| compound | symmetry | method | result |
|---|---|---|---|
| Zn₅P₂Se₂ | P4̄m2 | r²SCAN+rVV10 | shear modulus 37 GPa; Young's modulus 96 GPa |
| CsAl₃Sb₂Te₂ | P4₂/mmc | HSE | computed least direct gap 1.74 eV; computed band gap with spin-orbit coupling 1.55 eV |
| AcB₃O₆ | C2/c | HSE | computed band gap 7.22 eV |
| CuHf₂N₃(0001) surface | R3̄m | r²SCAN | surface energy 1.42 J/m2 |